## the reaction Ru(CH2CHCHCH2)(PhEt)* → Ru(PhEt)* + CH2CHCHCH2* on Ru(0001) precovered with 0.6 PhEt per nm², 1.59 nm² cell, PhEt: ethylbenzene
RPBE//rev-vdW-DF2 results
remark: DFT didn't follow the whole path
TS energy vs. gas-phase reactant: 0.76 eV
ΔΔE_TS (covered − clean, each vs. gas phase): 0.30 eV

## reaction Rh(acac)(cod)* → Rh(CH3C(O)CHC(CH2)O)(cod)* + H* on Rh(111) precovered with 3.8 NH per nm², 1.57 nm² cell, acac: acetylacetonate, cod: 1,5-cyclooctadiene
r2SCAN+rVV10//rev-vdW-DF2 results
remark: the same calculation in rev-vdW-DF2 missed its lab check on clean surfaces' barriers; the barrier may be too high, as the path starts above the reactants' lowest state; any barrier to entering the layer is left out; the slab's lower magnetic state isn't used
TS energy vs. gas-phase reactant: -1.92 eV

## release of N,N'-dimethylacetamidinate from adsorbed Al(Me-amd)Cl2 as Me-amd*, leaving AlCl2*, on Al/Sc-terminated Al3Sc(111), Me-amd: N,N'-dimethylacetamidinate
r2SCAN+rVV10//rev-vdW-DF2 results
remark: the same calculation in rev-vdW-DF2 missed its lab check
TS energy vs. gas-phase reactant: -1.04 eV

## H loss from SiHBr3* to give SiBr3* and H* on the Si-terminated (10-11) facet of hexagonal-phase MoSi2
RPBE//rev-vdW-DF2 results
remark: DFT didn't follow the whole path
TS energy vs. gas-phase reactant: 0.82 eV

## the reaction N2O* → NO* + N* on Co(0001)
RPBE//rev-vdW-DF2 results
TS energy vs. gas-phase reactant: 0.66 eV

## splitting of chemisorbed CH3CH2CH3 into adsorbed CH3CH2CH2 and a hydrogen adatom on Si-terminated TaSi2(10-12)
RPBE//rev-vdW-DF2 results
TS energy vs. gas-phase reactant: 1.69 eV

## the reaction CH3Cl* → CH3* + Cl* on Ru/Si-terminated CsCl-type RuSi(110)
RPBE//rev-vdW-DF2 results
TS energy vs. gas-phase reactant: 1.40 eV

## the reaction MoH2Cp2* → MoHCp2* + H* on Mo(110) precovered with 11.4 NH per nm², 1.75 nm² cell
RPBE//rev-vdW-DF2 results
TS energy vs. gas-phase reactant: 3.15 eV

## reaction NiCp2* → Ni(Cp)* + (Cp)* on Ni/Si-terminated NiSi(111) precovered with 1.9 (Cp) per nm², slab area 1.54 × 10⁻¹⁴ cm² per cell
optB88-vdW//rev-vdW-DF2 results
remark: the same calculation in rev-vdW-DF2 missed its lab check on clean surfaces' barriers; any barrier to entering the layer is left out; DFT didn't follow the whole path
TS energy vs. gas-phase reactant: -0.33 eV

## splitting of chemisorbed SiI3CH3 into adsorbed SiI2CH3 and an iodine adatom on Si-terminated NbSi2(10-12)
r2SCAN+rVV10//rev-vdW-DF2 results
remark: the same calculation in rev-vdW-DF2 missed its lab check
TS energy vs. gas-phase reactant: -0.52 eV

## reaction SiH3N(CH3)2* → SiH2N(CH3)2* + H* on Ni-terminated δ-Ni2Si(100) (axes b < a < c) precovered with 1.3 iPr-amd per nm², 1.57 nm² cell, iPr-amd: N,N'-diisopropylacetamidinate
optB88-vdW//rev-vdW-DF2 results
remark: the same calculation in rev-vdW-DF2 missed its lab check on clean surfaces' barriers; the layer rearranges into a higher form than its reference, and a lower one may exist
TS energy vs. gas-phase reactant: -1.37 eV

## Si3H8* decomposition to SiH3SiH2SiH2* + H* on the Si termination of C49-TiSi2(021) in the a < c < b cell setting
r2SCAN+rVV10//rev-vdW-DF2 results
remark: the same calculation in rev-vdW-DF2 missed its lab check; the barrier may be too low, as DFT didn't follow the whole path
TS energy vs. gas-phase reactant: -0.86 eV

## Al(CH3)2Cl(ads) → Al(CH3)2(ads) + Cl(ads) on the Ni(111) surface
optB88-vdW//rev-vdW-DF2 results
remark: the same calculation in rev-vdW-DF2 missed its lab check; the path may not begin at the reactant's pose; it probably has a faster way to split
TS energy vs. gas-phase reactant: -1.47 eV

## reaction SiH2I2* → SiH2I* + I* on Si-terminated ZrSi2(021) (axes c < a < b)
RPBE//rev-vdW-DF2 results
remark: the top lies below the separated reactants or products
TS energy vs. gas-phase reactant: 0.27 eV

## decomposition of adsorbed BH2OCH(CH2N(CH3)2)(CH3) to adsorbed 1-dimethylamino-2-propoxide and adsorbed BH2 on Cu(111), dmap: 1-dimethylamino-2-propoxide
RPBE//rev-vdW-DF2 results
TS energy vs. gas-phase reactant: 2.29 eV

## IrH(CO)4(ads) → Ir(CO)4(ads) + H(ads) on the Ir(111) surface
rev-vdW-DF2 results
remark: this method missed its lab check; it probably has a faster way to split; only an estimate, as no saddle converged; a reactant or product has no intact minimum
TS energy vs. gas-phase reactant: -3.21 eV